Benchmark for fergusonite YNbO4 (C2/c)

### Highest zone-center phonon (calculated without LO-TO splitting)
| source | value | notes |
|---|---|---|
| experiment | 815 cm⁻¹ | M fergusonite (monoclinic), powder, Raman-active modes only, Raman spectroscopy |
| experiment | 832 cm⁻¹ | M fergusonite (monoclinic), Raman-active modes only, Raman spectroscopy |
| PBEsol | 798.6 cm⁻¹ | calculated |
| r2SCAN | 811 cm⁻¹ | calculated |
| HSEsol | 839 cm⁻¹ | calculated |
| HSE06 | 830 cm⁻¹ | calculated |